1. InxGa1−xSb (x = 0.125)/AlxGa1−xSb (x = 0.4375) heterostructure on GaSb(001): HSE06 with spin–orbit coupling conduction-band edge of Al0.4375Ga0.5625Sb above that of In0.125Ga0.875Sb 0.429 eV, valence-band edge of In0.125Ga0.875Sb above that of Al0.4375Ga0.5625Sb 0.238 eV, calculated energy gap of In0.125Ga0.875Sb 0.453 eV, calculated energy gap of Al0.4375Ga0.5625Sb 1.120 eV